{"formula": "OCH3-functionalized α-cristobalite SiO2(101) at 4.9 nm⁻²", "case": "one impact of a neutral 25 eV Ar atom, incident along the normal, on a line that passes 2.00 Å from H 1.9 Å above the top and 1.51 Å from H 0.6 Å above the top, slab at 0 K, at the moment of the greatest force on the projectile", "xc": "RPBE on r²SCAN geometries", "remark": "not checked against measurements; one trajectory, not a mean", "potential energy (relative to the slab at rest and the projectile far away) [eV]": 13.27}
{"formula": "rhombohedral perovskite AlLaO3", "case": "N_O–Mg_Al pair, in its lowest form at each charge", "xc": "hybrid DFT (HSE06)", "remark": "rough, as the host's stress is far from linear; not checked against measurements", "lowest principal value of the elastic dipole (positive if it expands the crystal) (charge +2, Fermi level at the valence band top) [eV]": 13.6, "middle principal value of the elastic dipole (positive if it expands the crystal) (charge +2, Fermi level at the valence band top) [eV]": 17.9, "highest principal value of the elastic dipole (positive if it expands the crystal) (charge +2, Fermi level at the valence band top) [eV]": 35.8}
{"formula": "amorphous In-Ga-Zn oxide (In:Ga:Zn = 5:1:3)", "case": "O atom (neighbours Zn at 1.93 Å (which has 4 O), Zn at 1.97 Å (4 O), Zn at 1.98 Å (4 O), In at 2.40 Å (5 O); 3.06 Å from the defect) at an O vacancy (charge 0; the missing O was bonded to 3 In and 1 Zn; nearest metals Zn at 1.7 Å, In at 2.0 Å, In at 2.2 Å, In at 2.8 Å and Zn at 3.0 Å)", "xc": "LAK on r²SCAN geometries", "remark": "such values missed their lab check; a learned potential made the glass; it may ionize in a larger cell", "quadrupole coupling C_Q of ¹⁷O [MHz]": 5.02, "field-gradient asymmetry η": 0.51}
{"formula": "interstitial H near the interface of SiO2 on the polar faces of 4H-SiC", "case": "3.1 Å into the amorphous SiO2 from interface 2, the C face, (000-1), of 4H-SiC against SiO2, bonded to 1 O at charge +1, bonded to 1 O at charge -1", "xc": "HISS", "remark": "one site in one model; its rebonding leaves an atom further out short of a bond; the H stays a proton, with its electrons on the stack's own atoms; the same calculation in HSE06 missed its lab check", "transition level above valence band of 4H-SiC (+1/0) [eV]": 0.27, "transition level above valence band of 4H-SiC (0/-1) [eV]": 2.36}